monoclinic Li5TaO5 (lithium tantalum oxide) [C2/m] by GW (G0W0 from r²SCAN) => calculated least direct gap 6.60 eV, quasiparticle weight at valence top 0.77, quasiparticle weight at conduction bottom 0.81, calculated band gap with spin-orbit coupling 6.33 eV, calculated least direct gap with spin-orbit coupling 6.50 eV
monoclinic Bi4MnSe7 (bismuth manganese selenide) [C2/m] by HSE06 => calculated least direct gap 1.35 eV